First-principles data

According to r2SCAN, Hf4Ni3Ir (space group Pm) has a mean interband ε2 from 800 to 2500 nm of 39. According to r2SCAN, Ir$_2$LaScTi (space group No. 119) has a mean interband ε2 from 800 to 2500 nm of 36. At the r2SCAN+rVV10 level, Se$_2$SnY$_3$ (space group No. 71) shows a mean interband ε2 from 800 to 2500 nm of 6.4. At the r2SCAN level, BaScCo4P4 (space group P4/mmm) shows a mean interband ε2 from 800 to 2500 nm of 28. According to r2SCAN, Ge$_2$NiZr$_2$ (space group No. 12) has a mean interband ε2 from 800 to 2500 nm of 29. At the r2SCAN level, Ir$_3$Si$_2$Y (space group No. 74) shows a mean interband ε2 from 800 to 2500 nm of 21. According to r2SCAN+rVV10, GeP (space group No. 164) has a mean interband ε2 from 800 to 2500 nm of 12. According to r2SCAN, YPd2B (space group P6222) has a mean interband ε2 from 800 to 2500 nm of 37. According to r2SCAN, La3Ge4 (space group Immm) has a mean interband ε2 from 800 to 2500 nm of 29. According to r2SCAN, ordered Hf$_{0.5}$Zr$_{0.5}$B$_2$ (space group No. 71) has a mean interband ε2 from 800 to 2500 nm of 25. At the r2SCAN level, La5CoSi2 (space group Pbam) shows a mean interband ε2 from 800 to 2500 nm of 33. At the r2SCAN level, LaRh$_2$Si (space group No. 63) shows a mean interband ε2 from 800 to 2500 nm of 31. According to r2SCAN, CuPZr (space group No. 129) has a mean interband ε2 from 800 to 2500 nm of 32. According to r2SCAN, GeSc$_2$Te (space group No. 194) has a mean interband ε2 from 800 to 2500 nm of 13. At the r2SCAN+rVV10 level, BaAgAuBi2 (space group P21/m) shows a mean interband ε2 from 800 to 2500 nm of 22. According to r2SCAN, HfNPdTi$_2$ (space group No. 123) has a mean interband ε2 from 800 to 2500 nm of 28. According to r2SCAN, BBi$_3$Zr$_5$ (space group No. 193) has a mean interband ε2 from 800 to 2500 nm of 39. At the r2SCAN level, Al$_3$Ca$_2$Ru (space group No. 194) shows a mean interband ε2 from 800 to 2500 nm of 31. At the r2SCAN level, CrFeV$_4$ (space group No. 123) shows a mean interband ε2 from 800 to 2500 nm of 49. According to r2SCAN, CuHf$_3$Sb$_2$Zr$_3$ (space group No. 189) has a mean interband ε2 from 800 to 2500 nm of 27. At the r2SCAN+rVV10 level, Cu2ScTe3 (space group P21/m) shows a mean interband ε2 from 800 to 2500 nm of 7.5. At the r2SCAN+rVV10 level, BiGaSnSr$_2$ (space group No. 59) shows a mean interband ε2 from 800 to 2500 nm of 14. According to r2SCAN, AgLa$_2$Ni$_3$Sn$_4$ (space group No. 115) has a mean interband ε2 from 800 to 2500 nm of 26. At the r2SCAN level, AlFe$_2$V (space group No. 123) shows a mean interband ε2 from 800 to 2500 nm of 19. At the r2SCAN level, Sc3BiAsO (space group P21/m) shows a mean interband ε2 from 800 to 2500 nm of 9.4. At the r2SCAN level, Rh2ZrSb (space group P63/mmc) shows a mean interband ε2 from 800 to 2500 nm of 20. According to r2SCAN, Dy2ReC2 (space group Pnma) has a mean interband ε2 from 800 to 2500 nm of 19. According to r2SCAN, Al$_2$Fe$_5$Zn (space group No. 139) has a mean interband ε2 from 800 to 2500 nm of 37. According to r2SCAN, HfMoPtZr (space group No. 99) has a mean interband ε2 from 800 to 2500 nm of 41. According to r2SCAN, Ga$_3$La$_2$Ni (space group No. 69) has a mean interband ε2 from 800 to 2500 nm of 36. According to r2SCAN, Hf$_6$SiSn$_2$ (space group No. 189) has a mean interband ε2 from 800 to 2500 nm of 29. At the r2SCAN level, CZr$_2$ (space group No. 166) shows a mean interband ε2 from 800 to 2500 nm of 27.